Calculated properties

Compound & Symmetry & System & Method & Result \\
\hline
MnCa$_{4}$F$_{10}$ & R$\bar{3}$m & (10$\bar{1}$1) surface, outermost layer F, subsurface F, Ca, F, Ca, F, F and Mn & r²SCAN+U & shift of the outer F atoms toward the vacuum, relative to the slab midplane -0.09 Å \\
Pd5S2 & C2/c & (110) surface, ending in S over Pd & r2SCAN meta-GGA & shift of the outer S atoms toward the vacuum, relative to the slab midplane -0.06 Å \\